First-principles data

Task: estimate the r2SCAN+rVV10 with HSE06 band edges result for C2/m AlWO4(20-1) on I-42d CuInS2(101).
Answer: barrier height for holes going from AlWO4 to CuInS2 -1.16 eV and barrier height for electrons going from CuInS2 to AlWO4 -0.0139 eV

Task: estimate the r2SCAN+rVV10 result for Fm-3m PbS(100) on Amm2 BaTiO3(100).
Answer: work of separation (WoS) 1.41 J/m2, minimum atom–atom distance between film and substrate 2.57 Å and interface dipole barrier -0.535 eV